Calculated properties

| Formula | Symmetry | Method | Result |
|---|---|---|---|
| NaLiUF6 | P42nm | r2SCAN+U | volume 14.2 Å³/atom |
| Fe<sub>5</sub>Pt<sub>6</sub>Ge (iron platinum germanide) | Immm | DFT-r2SCAN | net magnetic moment 1.48 μB/atom |
| intermetallic Ni<sub>4</sub>PdPt<sub>4</sub> | I4/mmm | DFT-r2SCAN | calculated band gap with spin-orbit coupling 0.00 eV |
| intermetallic Ni<sub>2</sub>Pt | Pm | DFT-HSE06 | calculated band gap 0.00 eV |
| KNaAmTaO5 | P4/nmm | DFT-r2SCAN | calculated band gap 1.03 eV |
| Hf<sub>3</sub>Zr<sub>2</sub>Ge<sub>4</sub> (hafnium zirconium germanide) | P2<sub>1</sub>/c | DFT-r2SCAN | plasma frequency 2.69 eV; rms Fermi velocity 3.07 ×10⁵ m/s; resistivity times mean free path 22.5 ×10⁻¹⁶ Ω m²; lowest plasma frequency 2.26 eV; highest plasma frequency 2.97 eV; resistivity times mean free path along best axis 19.1 ×10⁻¹⁶ Ω m² |
| Eu<sub>2</sub>SrSbI<sub>3</sub> | P4/mmm | r2SCAN+rVV10 | site moments (Eu) 6.92 μB; site moments (Sb) -0.07 μB |
| TlPb<sub>2</sub>NpBr<sub>8</sub> (thallium lead neptunium bromide) | P2/m | r2SCAN+U | magnetisation 0.10 T |
| K<sub>2</sub>PaSe<sub>3</sub> (potassium protactinium selenide) | C2/m | r2SCAN+rVV10 | electron density of states mass 13 m_e; effective density of conduction states at 300 K 1.1e+21 per cm³; distance to the next conduction band of its spin 0.00 eV; hole density of states mass 31 m_e; effective density of valence states at 300 K 4.2e+21 per cm³; distance to the next valence band of its spin 1.85 eV |
| FrCr<sub>3</sub>S<sub>5</sub> (francium chromium sulfide) | C2/m | DFT-r2SCAN | magnetisation 0.19 T |
| NaLiSnAs2 | C2/m | r2SCAN+rVV10 | mean Bader basin volume (Na) 11.5 Å³; mean Bader basin volume (Li) 3.5 Å³; mean Bader basin volume (Sn) 26.5 Å³; mean Bader basin volume (As) 40.8 Å³ |
| Zr<sub>2</sub>ON<sub>2</sub> | P1 | DFT-r2SCAN | bulk over shear modulus 2.14; longitudinal sound speed 7.73 km/s; transverse sound speed 4.15 km/s; mean sound speed 4.63 km/s; Debye temperature 586 K; minimum lattice thermal conductivity 1.6 W/(m K) |
| BiSc(BO3)2 | R-3 | r2SCAN shifted to the HSE06 gap | refractive index at long wavelengths 1.98; electronic permittivity 3.93; refractive index at 589 nm 2.03; birefringence at long wavelengths 0.072; birefringence at 589 nm 0.077; Abbe number 32 |
| Ni<sub>5</sub>RhTe<sub>12</sub> (nickel rhodium telluride) | C2/m | r2SCAN+rVV10 | calculated band gap with spin-orbit coupling 0.00 eV |
| RbLiTiCl<sub>6</sub> (rubidium lithium titanium chloride) | P312 | r2SCAN+rVV10 | hole mass (in the ab plane) 8.3 m_e; hole mass (along c) 50 m_e |
| YAu2Si | Cmcm | DFT-r2SCAN | mean interband ε2 from 800 to 2500 nm 20 |